First-principles data

Task: estimate the r²SCAN+rVV10 result for wz-GaN with a cation-site Sc concentration of 20.8% (stress-free, Ga$_{38}$Sc$_{10}$N$_{48}$ SQS supercell, one configuration) (remark: this method missed its lab check).
Answer: ε$_∞$,⊥ 5.64 and electronic dielectric constant along [0001] 5.78